Calculated properties

When the reaction Al(CH3)2(Cp)* → Al(CH3)2* + (Cp)* on Al-terminated θ-CuAl2(001) is calculated with r2SCAN+rVV10//rev-vdW-DF2 (remark: the same calculation in rev-vdW-DF2 missed its lab check; DFT didn't follow the whole path), the reaction barrier measured from the adsorbed reactant is 0.27 eV and the ETS relative to the gas-phase reactant is -0.94 eV.

When the reaction SiHCl3* → SiCl3* + H* on Si-terminated hexagonal MoSi2(10-11) is calculated with RPBE//rev-vdW-DF2 (remark: DFT didn't follow the whole path; the reactant is unbound in this method, so this means little), the reaction barrier measured from the adsorbed reactant is 0.63 eV.

When formation of cyclo[C(C)CCCCHCH]* and H* from cyclo[C(CH)CCCCHCH]* on the Ru(10-15) facet is calculated with RPBE//rev-vdW-DF2, the reaction barrier measured from the adsorbed reactant is 0.57 eV.

We ran RPBE//rev-vdW-DF2 on COOH(ads) → COH(ads) + O(ads) on the Pt(111) surface and found that its reaction barrier measured from the adsorbed reactant is 2.45 eV.

We ran r2SCAN+rVV10//rev-vdW-DF2 on RhO(CH2CHCHCH2)(ads) → Rh(CH2CHCHCH2)(ads) + O(ads) on the Rh(211) surface (remark: the same calculation in rev-vdW-DF2 missed its lab check; the slab's lower magnetic state isn't used) and found that its reaction barrier measured from the adsorbed reactant is 0.37 eV.

When the dissociation of adsorbed CHNH into adsorbed CNH and H on the Al/Ni-terminated NiAl(110) surface is calculated with r2SCAN+rVV10//rev-vdW-DF2 (remark: the same calculation in rev-vdW-DF2 missed its lab check), the reaction barrier measured from the adsorbed reactant is 1.00 eV.

When the dissociation of adsorbed TiI3 into adsorbed TiI2 and I on the Si/Ti-terminated Ti5Si3(0001) surface is calculated with r2SCAN+rVV10//rev-vdW-DF2 (remark: the same calculation in rev-vdW-DF2 missed its lab check; run without spin, with rev-vdW-DF2's change with spin added; the saddle is mainly another motion than the bond's breaking), the reaction barrier measured from the adsorbed reactant is 0.05 eV.

We ran RPBE//rev-vdW-DF2 on the reaction CH3C(C)N* → CH3CC* + N* on Mo(321) and found that its reaction barrier measured from the adsorbed reactant is 1.11 eV.

When CHCCHC(ads) → CCHCC(ads) + H(ads) on the Co(0001) surface is calculated with rev-vdW-DF2 (remark: this method missed its lab check), the reaction barrier measured from the adsorbed reactant is 1.17 eV.

When the dissociation of adsorbed CHCCHCCH into adsorbed CHCCHCC and H on the Al/Co-terminated CoAl(110) surface is calculated with r2SCAN+rVV10//rev-vdW-DF2 (remark: the same calculation in rev-vdW-DF2 missed its lab check; the slab's lower magnetic state isn't used), the reaction barrier measured from the adsorbed reactant is 0.86 eV.

When the reaction NHN* → N2* + H* on W(110) is calculated with rev-vdW-DF2 (remark: this method missed its lab check), the reaction barrier measured from the adsorbed reactant is 1.19 eV.

We ran r2SCAN+rVV10//rev-vdW-DF2 on the dissociation of adsorbed RhH(CO)2 into adsorbed Rh(CO)2 and H on the Al/Rh-terminated RhAl(110) surface (remark: the same calculation in rev-vdW-DF2 missed its lab check) and found that its reaction barrier measured from the adsorbed reactant is 0.17 eV.

When the dissociation of adsorbed CH3CHNCH3 into adsorbed CH3CNCH3 and H on the Ni/Si-terminated NiSi(111) surface is calculated with optB88-vdW//rev-vdW-DF2 (remark: the same calculation in rev-vdW-DF2 missed its lab check), the reaction barrier measured from the adsorbed reactant is 0.69 eV and the ETS relative to the gas-phase reactant is -1.54 eV.

When the dissociation of adsorbed Ta(NH)F2 to adsorbed TaF2 and NH on N-terminated ε-TaN(10-11) is calculated with rev-vdW-DF2 (remark: this method missed its lab check; the saddle has no imaginary mode on a rigid slab), the reaction barrier measured from the adsorbed reactant is 0.68 eV.

We ran optB88-vdW//rev-vdW-DF2 on the BO dissociation step (BO* → B* + O*) on PtSi(011) with Si termination in the b < a < c setting (remark: the same calculation in rev-vdW-DF2 missed its lab check) and found that its reaction barrier measured from the adsorbed reactant is 2.48 eV.

We ran RPBE//rev-vdW-DF2 on scission of surface-bound H2 to 2 surface-bound H atoms on the Al/Sc termination of Al3Sc(111) (remark: DFT didn't follow the whole path) and found that its reaction barrier measured from the adsorbed reactant is 0.52 eV and its ETS relative to the gas-phase reactant is 0.43 eV.